Simulation summary

tetragonal Hf₂SrBaO₆ in P4/mmm, #123, P4/mmm order with 67% unlike pairs | r2SCAN meta-GGA | theoretical band gap 4.20 eV
monoclinic Ti₃O₅ in C2/m, #12, -0.5% biaxial strain in the (100) plane | r2SCAN meta-GGA | longest distance from O to its first shell of neighbours 2.179 Å | strain normal to the (100) plane 0.613 %